Computed values

Task: estimate the r2SCAN+rVV10 result for the removal of one surface atom as SiF3(g) on F-terminated Si(111) (one F per top Si atom) with 10.4 F per nm² additionally adsorbed (A = 1.15 nm² per surface cell) (remark: not checked against measurements; a rebuilt layer, which a real surface needn't reach; an upper bound).
Answer: E<sub>removal</sub> (easiest site found, any ligands from the surface) 2.84 eV

Q: What does rev-vdW-DF2//r2SCAN+rVV10 give for the removal of one surface atom as Ti(g) on rearranged bare-surface C54-TiSi<sub>2</sub>(001) with 15.3 S atoms per nm² adsorbed (A = 1.57 nm² per surface cell) (remark: not checked against measurements; a rebuilt layer, which a real surface needn't reach; an upper bound)?
A: The E<sub>removal</sub> (easiest site found, any ligands from the surface) is 7.85 eV.

Task: estimate the r2SCAN+rVV10 result for the removal of one surface atom as SiH3(g) on H-terminated 4H-SiC(000-1) (one H per top C atom) after adsorption of 8.1 H per nm² (A = 0.98 nm² per surface cell) (remark: not checked against measurements; a rebuilt layer, which a real surface needn't reach; an upper bound; on the hexagonally stacked one of this polytype's two terraces).
Answer: E<sub>removal</sub> (easiest site found, any ligands from the surface) 3.49 eV

Q: What does RPBE//r2SCAN+rVV10 give for the removal of one surface atom as GaF3(g) on GaN(0001), with OH on three in four of the top Ga atoms and H2O on the rest, after adsorbing 3.8 HF per nm² (1.05 nm² cell) (remark: not checked against measurements; a rebuilt layer, which a real surface needn't reach; an upper bound; the polar slab has an unscreened field; the starting surface has a lower form)?
A: The E<sub>removal</sub> (easiest site found, any ligands from the surface) is 2.23 eV.

Task: estimate the RPBE//r2SCAN+rVV10 result for the removal of one surface atom as WO2F2(g) on W(110) with 21.2 F atoms per nm² coadsorbed with a pre-existing (2×1) half monolayer of O in three-fold hollow sites (A = 1.13 nm² per surface cell) (remark: not checked against measurements; a rebuilt layer, which a real surface needn't reach; an upper bound).
Answer: E<sub>removal</sub> (easiest site found, any ligands from the surface) 1.77 eV

Q: What does rev-vdW-DF2//r2SCAN+rVV10 give for the removal of one surface atom as Ta(g) on initially bare cubic TaN(100), after adsorbing 5.2 O per nm² (0.77 nm² cell) (remark: not checked against measurements; a rebuilt layer, which a real surface needn't reach; an upper bound; r2SCAN+rVV10's magnetism here may be an artefact; the starting surface has a lower form)?
A: The E<sub>removal</sub> (easiest site found, any ligands from the surface) is 11.20 eV.

Q: What does RPBE//r2SCAN+rVV10 give for the removal of one surface atom as SiF4(g) on rearranged a-Si<sub>3</sub>N<sub>4</sub> with F and NH, loaded with 5.2 adsorbed HF per nm² (A = 1.16 nm² per surface cell) (remark: not checked against measurements; a rebuilt layer, which a real surface needn't reach; an upper bound; one patch of a glass that a learned potential made)?
A: The E<sub>removal</sub> (easiest site found, any ligands from the surface) is 2.11 eV.

Q: What does r2SCAN+rVV10 give for the removal of one surface atom as ZrCl(g) on clean ZrN(100) surface after uptake of 2.4 Cl atoms/nm² (A = 0.84 nm² per surface cell) (remark: not checked against measurements; an upper bound)?
A: The E<sub>removal</sub> (easiest site found, any ligands from the surface) is 8.48 eV.

Task: estimate the r2SCAN+rVV10 result for the removal of one surface atom as AuF(g) on clean Au(100) surface after uptake of 11.9 F atoms/nm² (A = 1.34 nm² per surface cell) (remark: not checked against measurements; a rebuilt layer, which a real surface needn't reach; an upper bound).
Answer: E<sub>removal</sub> (easiest site found, any ligands from the surface) 3.25 eV

Task: estimate the HSE06//r2SCAN+rVV10 result for the removal of one surface atom as GeCl2(g) on germanium (110) surface, fully hydrogen-terminated with one H per top Ge atom, after adsorbing 2.2 HCl per nm² (A = 1.36 nm² per surface cell) (remark: not checked against measurements; a rebuilt layer, which a real surface needn't reach; an upper bound).
Answer: E<sub>removal</sub> (easiest site found, any ligands from the surface) 3.14 eV

Q: What does r2SCAN+rVV10 give for the removal of one surface atom as Ru(g) on initially bare Ru(10-10), after adsorbing 17.4 H per nm² (0.92 nm² cell) (remark: not checked against measurements; an upper bound; r2SCAN+rVV10's magnetism here may be an artefact)?
A: The E<sub>removal</sub> (easiest site found, any ligands from the surface) is 7.87 eV.